Computed values

Calculations on a Fe-on-Si substitution in low quartz (silica) (charge -2, spin 2, about C2 symmetry, nucleus: Si with 4 O at 1.55 to 1.65 Å, 3.14 Å from the atom with the most spin, mean of 2 alike) with r2SCAN on HSE06 geometries yield a net spin on the atom (in its Voronoi cell) of 0.009 electrons. Calculations on interstitial Ru in c-silicon (charge -1, spin 1/2, about D2d symmetry, nucleus: Si with 4 Si at 2.35 to 2.38 Å and 1 Ru at 2.68 Å, 2.68 Å from the atom with the most spin, mean of 2 alike) with r2SCAN on HSE06 geometries yield a net spin on the atom (in its Voronoi cell) of -0.002 electrons. With r2SCAN on HSE06 geometries, we obtain for a Sn-on-Hf substitution paired with interstitial H in monoclinic hafnium oxide (P2_1/c) (charge 0, spin 1/2, about C1 symmetry, nucleus: Sn with 6 O at 2.05 to 2.34 Å, part of the defect and with the most spin) (remark: this charge is never the stable one) a net spin on the atom (in its Voronoi cell) of 0.400 electrons. Calculations on an As-on-Si substitution in β-silicon nitride (charge -2, spin 1/2, about C1 symmetry, nucleus: Si with 4 N at 1.71 to 1.77 Å, 3.11 Å from the atom with the most spin) with r2SCAN on HSE06 geometries (remark: this charge is never the stable one) yield a net spin on the atom (in its Voronoi cell) of 0.004 electrons. Calculations on a C-on-Si antisite paired with a Si vacancy defect in 4H-silicon carbide (4H polytype, charge -2, spin 1, on the hexagonal site of Si and the quasi-cubic site of Si, about C1 symmetry, nucleus: C with 3 Si at 1.82 to 1.83 Å, 3.42 Å from the atom with the most spin) with r2SCAN on HSE06 geometries yield a net spin on the atom (in its Voronoi cell) of 0.558 electrons. With HSE06, we obtain for interstitial H paired with a native O interstitial in A-lanthanum oxide (charge 0, spin 1/2, about Cs symmetry, nucleus: La with 7 O at 2.29 to 2.96 Å and 1 H at 2.81 Å, 4.1 Å from the atom with the most spin) (remark: this charge is never the stable one) a net spin on the atom (in its Voronoi cell) of 0.017 electrons, a net s spin on the atom (in its PAW sphere) of 0.002 electrons, a net p spin on the atom (in its PAW sphere) of 0.009 electrons, a net d spin on the atom (in its PAW sphere) of 0.005 electrons and a net f spin on the atom (in its PAW sphere) of 0.003 electrons.